DFT results

1. InAl4P5(100) surface (No. 82), 4.4 Å thick layer: PBEsol electron affinity 4.92 eV
2. Mg2SeI2 (R-3m), sheet, 2 layers: HSE12 electron affinity 3.15 eV
3. BaSrMgAs2(100) surface (No. 36), 4.5 Å thick layer: r2SCAN electron affinity 1.37 eV
4. GeSi5(0001) surface (No. 155), 12.7 Å layer with hydrogen surface passivation: HISS electron affinity 3.50 eV
5. Cd5S4Se(11-20) surface (No. 166), 3.8 Å thick layer: r2SCAN electron affinity 4.19 eV
6. BaSr2O3(100) surface (No. 71), 7.4 Å thick layer: r2SCAN electron affinity 0.87 eV
7. SiC (silicon carbide), P dopant on a Si site (PSi) in a sheet, 2.78% P doping: HISS electron affinity 2.25 eV
8. Ba7Sb4O(001) surface (No. 12), 9.7 Å thick layer: PBEsol electron affinity 1.72 eV
9. Sr2NiO3Cl, (100) surface slab, approx. thickness 8 Å, V instead of the outermost Ni: optPBE-vdW electron affinity 3.52 eV
10. chalcopyrite ZnSnN2 (I-42d), (110) surface, 10.0 Å film: r2SCAN+SOC electron affinity 4.90 eV
11. EuHBr (europium hydride bromide) (No. 129), (100) facet, 4.1 Å thick layer: r2SCAN electron affinity 2.73 eV
12. CuGeNO (Pmc21), (010) surface, 6.7 Å film: r2SCAN electron affinity 4.46 eV